Computed values

CsKZrS3 (C2/c), K on Zr's site by r²SCAN+rVV10 with HSE06 band edges (remark: further charges may be stable) => (3+/+) thermodynamic transition level above the valence band edge 0.78 eV, (3+/+) thermodynamic transition level below the conduction band edge 2.21 eV, (+/−) thermodynamic transition level above the valence band edge 1.25 eV, (+/−) thermodynamic transition level below the conduction band edge 1.75 eV
B20 RuGe, substitutional P on the Ge site (PGe), in the growth regime where the defect forms most readily by r²SCAN with HSE06 band edges (remark: further charges may be stable) => formation energy at the VBM for charge state +1 0.18 eV
Na3SiSe4 (P21/c), As on Se's site, site 4e at 0.48 0.15 0.22 by r²SCAN+rVV10 with HSE06 band edges => no. of unpaired electrons for defect charge +1 0.00, no. of unpaired electrons for defect charge 0 1, no. of unpaired electrons for defect charge -1 0.00
Tc2CoO8 (No. 164) by r²SCAN+U+rVV10 => area-normalized exfoliation energy 24.9 meV Å⁻², layer exfoliation energy (ΔE_exf) 64 meV atom⁻¹, ionisation energy I of the free-standing layer 7.96 eV, electron affinity of an isolated layer 5.33 eV
SnHPO4 (P21/c), F on O's site, site 4e at 0.49 0.08 0.77 by HSE06 => (+/−) thermodynamic transition level above the valence band edge 2.37 eV, (+/−) thermodynamic transition level below the conduction band edge 2.08 eV
Ca3AsCl3 (No. 221), missing Cl atom (VCl) by HSE06 => (+/0) thermodynamic transition level above the valence band edge 1.75 eV, (+/0) thermodynamic transition level below the conduction band edge 0.98 eV
FeMnF5(1 0 -2) surface (No. 15), top layer F, then MnFeF3, from the bulk band edges by HSE06 => CBM depth below vacuum 4.44 eV
zincblende GaP (No. 216), missing P atom (VP) by r²SCAN with HSE06 band edges (remark: further charges may be stable) => emission FWHM at 300 K for hole capture in charge state 0 0.34 eV